Simulation summary

Q: What does RPBE on r2SCAN geometries give for an Na atom inserted into amorphous Pd80Si20 (relaxed from the largest voids, site-averaged) (remark: the same calculation in r2SCAN missed its lab check; a learned potential made the glass; single hops understate the barrier to diffusion)?
A: The minimum single-hop barrier is 0.86 eV.

Task: estimate the B3LYP-D4/C-PCM result for the second intermediate in the aqueous cleavage of the Ge-N bond of GeF3-NH2 (a cluster model of the oxidised surface of a nitride of Ge) by OH⁻ (3 further explicit waters, etchant at 1 mol/L, associative path; at this point: adduct).
Answer: length of the Ge–N bond to the leaving group 1.899 angstrom